Computed values

Calculations on a short-circuited Rh(110)/Hf<sub>0.5</sub>Zr<sub>0.5</sub>O<sub>2</sub>(001)/Rh(110) capacitor with a polar Pca2_1 film (8 cation planes thick, ordered alloy, fcc Rh strained to fit the film, abrupt single-domain model, polarization counted from cubic fluorite, polarized from bottom to top, with one O moved from the film's outermost layer into the electrode at the bottom interface, one per 79 Å², neutral cell) with PBEsol with a finer k-mesh on r2SCAN+rVV10 geometries (remark: not checked against measurements; the moved atom left the layer that it was put in; an unfinished lab check has two electrodes in the wrong order) yield an O transfer energy from the film into the electrode of 2.16 eV.
With r2SCAN+rVV10, we obtain for a short-circuited Mo(110)/Hf<sub>0.5</sub>Zr<sub>0.5</sub>O<sub>2</sub>(001)/Mo(110) capacitor with a polar Pca2_1 film (8 cation planes thick, ordered alloy, bcc Mo strained to fit the film, abrupt single-domain model, polarization counted from cubic fluorite, polarized from bottom to top, with one O moved from the film's outermost layer into the electrode at the top interface, one per 79 Å², neutral cell) (remark: not checked against measurements; an unfinished lab check has two electrodes in the wrong order) an O transfer energy from the film into the electrode of 2.56 eV.
With PBEsol with a finer k-mesh on r2SCAN+rVV10 geometries, we obtain for a shorted capacitor of polar (Pca21) Hf0.5Zr0.5O2 (001) between Si-ended WSi2(001) electrodes (8 cation planes thick, ordered alloy, tetragonal WSi2 strained to fit the film, abrupt single-domain model, polarization counted from cubic fluorite, polarized from bottom to top, with one O moved from the film's outermost layer into the electrode at the top interface, one per 53 Å², neutral cell) (remark: not checked against measurements; an unfinished lab check has two electrodes in the wrong order) an O transfer energy from the film into the electrode of 4.01 eV.
Calculations on a ferroelectric o-phase (Pca21) Hf<sub>0.5</sub>Zr<sub>0.5</sub>O<sub>2</sub> (001) layer between two grounded Ta-terminated TaN (111) contacts (8 cation planes thick, ordered alloy, rock-salt TaN strained to fit the film, abrupt single-domain model, polarization counted from cubic fluorite, polarized from bottom to top, with one O moved from the film's outermost layer into the electrode at the bottom interface, one per 79 Å², neutral cell) with PBEsol on r2SCAN+rVV10 geometries (remark: not checked against measurements; an electrode reconstructed; the defect is spread over several sites; an unfinished lab check has two electrodes in the wrong order) yield an O transfer energy from the film into the electrode of 0.60 eV.
Calculations on a ferroelectric o-phase (Pca21) Hf<sub>0.5</sub>Zr<sub>0.5</sub>O<sub>2</sub> (001) layer between two grounded O-terminated RuO<sub>2</sub> (100) contacts (8 cation planes thick, ordered alloy, rutile RuO2 strained to fit the film, abrupt single-domain model, polarization counted from cubic fluorite, polarized from bottom to top, with one O moved from the film's outermost layer into the electrode at the top interface, one per 79 Å², neutral cell) with RPBE on r2SCAN+rVV10 geometries (remark: not checked against measurements; an energy is sensitive to spin; the moved atom left the layer that it was put in; the defect is spread over several sites; an unfinished lab check has two electrodes in the wrong order; the film became distorted at an interface) yield an O transfer energy from the film into the electrode of 3.71 eV.
With PBEsol on r2SCAN+rVV10 geometries, we obtain for a short-circuited RuAl(110)/Hf<sub>0.5</sub>Zr<sub>0.5</sub>O<sub>2</sub>(001)/RuAl(110) capacitor with a ferroelectric Pca2_1 film (8 cation planes thick, ordered alloy, CsCl-type RuAl strained to fit the film, abrupt single-domain model, polarization counted from cubic fluorite, polarized from bottom to top, with one O moved from the film's outermost layer into the electrode at the top interface, one per 79 Å², neutral cell) (remark: not checked against measurements; an unfinished lab check has two electrodes in the wrong order) an O transfer energy from the film into the electrode of 2.31 eV.
With r2SCAN+rVV10, we obtain for a short-circuited IrAl(110)/Hf<sub>0.5</sub>Zr<sub>0.5</sub>O<sub>2</sub>(001)/IrAl(110) capacitor with a ferroelectric Pca2_1 film (8 cation planes thick, ordered alloy, CsCl-type IrAl strained to fit the film, abrupt single-domain model, polarization counted from cubic fluorite, polarized from bottom to top, with one O moved from the film's outermost layer into the electrode at the bottom interface, one per 79 Å², neutral cell) (remark: not checked against measurements; an unfinished lab check has two electrodes in the wrong order) an O transfer energy from the film into the electrode of 3.03 eV.
Calculations on a ferroelectric o-phase (Pca21) Hf<sub>0.5</sub>Zr<sub>0.5</sub>O<sub>2</sub> (001) layer between two grounded O-terminated IrO<sub>2</sub> (100) contacts (8 cation planes thick, ordered alloy, rutile IrO2 strained to fit the film, abrupt single-domain model, polarization counted from cubic fluorite, polarized from bottom to top, with one O moved from the film's outermost layer into the electrode at the top interface, one per 79 Å², neutral cell) with PBEsol on r2SCAN+rVV10 geometries (remark: not checked against measurements; an electrode reconstructed; an unfinished lab check has two electrodes in the wrong order; the film became distorted at an interface) yield an O transfer energy from the film into the electrode of 5.12 eV.